DFT (r2SCAN) predicts that Mg3GaN3 [Cc] has an elastic shear modulus of 68 GPa and a Young's modulus E of 172 GPa.

DFT (r2SCAN) predicts that PbBi2MgO8 [P-1] has an elastic shear modulus of 65 GPa and a Young's modulus E of 168 GPa.

DFT (r2SCAN) gives Mn2BeAs2 [P4_2/nmc] an elastic shear modulus of 43 GPa and a Young's modulus E of 105 GPa.

DFT (r2SCAN) gives SrMoN2 [Pna2_1] an elastic shear modulus of 32 GPa and a Young's modulus E of 86 GPa.